DFT results

cubic As1 Bi3 In4 (space group P-43m, cubic)
functional: PBEsol+D3
remark: doubtful: it includes the strain energy of another functional's geometry
formation energy from the elements: 0.02 eV/atom

tetragonal K1 N1 Se1 Sr2 (space group P4/mmm, tetragonal)
functional: DFT (PBEsol)
Hill shear modulus: 26.91 GPa
polycrystalline Young's modulus (Hill): 66.03 GPa
single-crystal elastic constant C11: 93.81 GPa
single-crystal elastic constant C12: 26.03 GPa
single-crystal elastic constant C13: 11.21 GPa
single-crystal elastic constant C33: 81.15 GPa